IrF/IrSi(011) (b < a < c setting, Si-terminated) with 5.1 F/nm² preadsorbed (slab area 1.57 × 10⁻¹⁴ cm² per cell) was studied in rev-vdW-DF2 (remark: the surface itself rearranges), where its net Bader charge on the adsorbate equals -0.85 e, its work function change on adsorption equals 0.12 eV and its highest harmonic wavenumber of the adsorbate equals 591 cm-1.